OH-terminated amorphous SiO₂ (4.1 OH nm⁻²), MoOCl4 adsorbed on a full inhibitor layer of trimethoxy(propyl)silane (bound by Si(nPr)(OMe)3 + H* → SiC5H13O2* + CH4O; 2.8 per nm²), 1.45 nm² cell | rev-vdW-DF2//r2SCAN+rVV10 (remark: not checked against measurements; one patch of a glass that a learned potential made; the slab has a lower form) | molecular ΔE_ads (negative for binding): -0.48 eV